DFT results

Q: What does rev-vdW-DF2 give for the band of the Ge-O stretch of OH bonded to Ge (one mode per cell) at the reacting site before the step Ge-O-H* + Hf(NMe2)4 → Ge-O-Hf(NMe2)3* + HNMe2 (earlier: GeCl4 binds at O-H and loses Cl as HCl, then H2O replaces the grafted group's Cl with OH, releasing HCl (three times)) on alpha-cristobalite SiO2 (101) surface carrying 4.9 × 10¹⁴ single silanols/cm² (1.6 nm² cell)?
A: The average length of the stretching bonds is 1.773 Å.